Simulation summary

a-HfO2 slab with 6.7 surface OH per nm², tetraisopropoxohafnium adsorbed, 2.39 nm² cell; transition-state theory on r2SCAN+rVV10 (remark: not checked against measurements; one patch of a glass that a learned potential made); Arrhenius desorption activation energy of the intact molecule at 250 °C: 3.40 eV; log10 of the pre-exponential factor for molecular desorption in s⁻¹ at 250 °C: 23.5; log10 of the first-order rate constant for molecular desorption in s⁻¹ at 150 °C: -17.0; log10 of the first-order rate constant for molecular desorption in s⁻¹ at 250 °C: -9.3; log10 of the first-order rate constant for molecular desorption in s⁻¹ at 350 °C: -4.0; log10 of the first-order rate constant for molecular desorption in s⁻¹ at 450 °C: -0.3
TiN (100), bare, reaction Ru(EtCp)2 → C14H17Ru* + H* (by C-H scission, on the surface's metal atoms; Ru(EtCp)2 = bis(ethylcyclopentadienyl)ruthenium) at a full inhibitor layer of p-toluidine (bound by toluidine → C7H8N* + ½ H2; 5.6 per nm²), less one molecule per cell,, 1.78 nm² cell, gas at 10 Pa; transition-state theory on rev-vdW-DF2//r2SCAN+rVV10 (remark: not checked against measurements; from a constrained structure, not a true saddle; the final products' energy is unknown; with estimated vibrations); log10 of the net rate per site in s⁻¹ at 150 °C, ignoring competing reactions: -43.6; log10 of the net rate per site in s⁻¹ at 250 °C, ignoring competing reactions: -35.4; log10 of the net rate per site in s⁻¹ at 350 °C, ignoring competing reactions: -29.9
a-SiO2 slab with 4.1 surface OH per nm², reaction O-[C10H23Si]* + Hf(NMe2)4 → O-Hf(NMe2)3* + [C10H23Si]NMe2 (Hf(NMe2)4 = tetrakis(dimethylamido)hafnium) at a full inhibitor layer of (dimethylamino)dimethyl(octyl)silane (bound by SiMe2(nOct)(NMe2) + H* → SiC10H23* + C2H7N; 2.8 per nm²), less one molecule per cell,, 1.45 nm² cell; ωB97M-V//r2SCAN+rVV10 (remark: not checked against measurements; one patch of a glass that a learned potential made; other bonds change too; the reference layer relaxed to a lower form; the slab has a lower form); ΔE_rxn (separated reactants → adsorbed products): -1.00 eV